DFT results

Pt6CuIn (space group P4/mmm, tetragonal) by DFT (r2SCAN) -> stiffness coefficient c11 284 GPa, stiffness coefficient c12 204 GPa, stiffness coefficient c13 203 GPa, stiffness coefficient c33 284 GPa, stiffness coefficient c44 76.6 GPa, stiffness coefficient c66 77.1 GPa
BiIn3S4 (space group Cc, monoclinic) by r2SCAN+rVV10 -> 6s-projected electron count per Bi site in the occupied bands 1.8, DOS-weighted average of E − E_VBM over occupied Bi 6s states -9.97 eV, 6p-projected electron count per Bi site in the occupied bands 2.8, DOS-weighted average of E − E_VBM over occupied Bi 6p states -2.26 eV, 5s-projected electron count per In site in the occupied bands 1.1, DOS-weighted average of E − E_VBM over occupied In 5s states -5.39 eV
KLuBeF6 (space group P21/m) by hybrid DFT (HSE06) -> calculated band gap E_g 9.81 eV
Au2ZnBi (space group P21/m, monoclinic) by DFT (r2SCAN) -> stiffness coefficient c44 28.9 GPa, stiffness coefficient c55 17.5 GPa, stiffness coefficient c66 26.6 GPa, stiffness coefficient c15 14.2 GPa, stiffness coefficient c25 5.0 GPa, stiffness coefficient c35 0.3 GPa
YIr2Al3 (space group P6/mmm, hexagonal) by DFT (r2SCAN) -> logarithmic volume derivative of the magnetic moment 1.58, bulk modulus −V(∂P/∂V) 152 GPa
Zr2Se3 (space group C2/c, monoclinic) by DFT (r2SCAN) -> Zr 4d contribution to N(E_F) in states per eV per Zr atom 0.87, Se 4p contribution to N(E_F) in states per eV per Se atom 0.13
CaCd3(CO3)4 (space group R32, rhombohedral) by DFT (r2SCAN) -> electron DOS mass m_de 0.75 m_0, 300 K effective density of conduction-band states N_C 1.6e+19 per cm³, energy difference between the first and second conduction bands 1.88 eV, effective mass (holes) 2.9 m_0, hole density-of-states effective mass 2.9 m_0, N_v at 300 K 1.2e+20 per cm³
Pb2InNpCl8 (space group P2/m, monoclinic) by r2SCAN+U -> magnetization M 0.33 μB/atom
Hf3VIr12 (space group P4/mmm, tetragonal) by DFT (r2SCAN) -> worst-axis resistivity scaling figure of merit ρ_0 × λ 13.4 ×10⁻¹⁶ Ω m²
Zr2Rh3Ge (space group P63/mmc, hexagonal) by DFT (r2SCAN) -> EFG tensor eigenvalue V_zz for Zr 1.48 ×10²¹ V/m², (V_xx − V_yy)/V_zz at the Zr site 0.00, absolute value of eQV_zz/h at the zirconium nucleus 6.31 MHz, highest zero-field quadrupole resonance frequency of the Zr nuclei 1.89 MHz, EFG tensor eigenvalue V_zz for Rh -5.14 ×10²¹ V/m², (V_xx − V_yy)/V_zz at the Rh site 0.32
Mo5Al (space group C2/m, monoclinic) by DFT (r2SCAN) -> ω_p 3.64 eV, root mean square (RMS) electron velocity on the Fermi surface 3.85 ×10⁵ m/s, ρλ 15.6 ×10⁻¹⁶ Ω m², lowest Drude plasma frequency 3.47 eV, plasma frequency along the direction where it is highest 3.91 eV, ρλ along the most favorable axis 15.1 ×10⁻¹⁶ Ω m²
Ca2Ir2GaGe3 (space group Cm) by DFT (r2SCAN) -> modulus of rigidity 40.7 GPa, modulus of elasticity in tension 103 GPa, Poisson's ratio 0.27, density ρ 8.26 g/cm^3, bulk modulus −V(∂P/∂V) 67.1 GPa, elastic anisotropy index Aᵁ 1.5
K3Na2AgF9 (space group C2/m, monoclinic) by hybrid DFT (HSE06) -> calculated band gap E_g 0.32 eV
K2PO2N (space group Cmcm, orthorhombic) by hybrid DFT (HSE06) -> calculated band gap E_g 4.54 eV
Ti4Nb2Mn (space group C2/m, monoclinic) by DFT (r2SCAN) -> EFG tensor eigenvalue V_zz for Nb 4.59 ×10²¹ V/m², (V_xx − V_yy)/V_zz at the Nb site 0.12, absolute value of eQV_zz/h at the niobium nucleus 35.5 MHz, highest zero-field quadrupole resonance frequency of the Nb nuclei 5.91 MHz, EFG tensor eigenvalue V_zz for Mn 1.24 ×10²¹ V/m², (V_xx − V_yy)/V_zz at the Mn site 0.60
NaLiTl2Cl4 (space group Imma, orthorhombic) by r2SCAN+rVV10 -> shortest Li–Cl bond length 2.69 Å, shortest Na–Cl bond length 2.80 Å, shortest Tl–Cl bond length 3.10 Å